Computed values

Compound	System	Method	Average P–Si bond length over 3 bonds to the defect P [Å]
beta-Si₃N₄	point defect P(N), charge 0, C1 but nearly Cs symmetry	HSE06 at r2SCAN's lattice	2.100